DFT results

formula & case & method & remark & result \\
\hline
low-density amorphous InGaZnO4 (4.75 g/cm³) & Ga atom (bonded to 4 O; 3.84 Å from the defect) at an O vacancy (charge 0; the missing O was bonded to 1 In and 2 Ga; nearest metals In at 1.6 Å, Ga at 1.6 Å, Ga at 2.5 Å, Ga at 3.3 Å and Ga at 3.6 Å) & DFT-r2SCAN & such values missed their lab check; a learned potential made the glass; includes a lasting rearrangement of the glass & ⁷¹Ga quadrupole coupling constant (C_Q) -18.5 MHz; quadrupolar asymmetry 0.32 \\
Ga2O3 in the amorphous phase & Ga atom (bonded to 4 O; to 5 O without the defect; 2.17 Å from the defect) at an O vacancy holding one H (charge +1; as H on metal; the missing O was bonded to 3 Ga; nearest metals Ga at 1.9 Å, Ga at 2.2 Å, Ga at 2.3 Å, Ga at 3.3 Å and Ga at 3.7 Å) & HSE06 on r²SCAN geometries & such values missed their lab check; a learned potential made the glass & ⁷¹Ga quadrupole coupling constant (C_Q) 24.0 MHz \\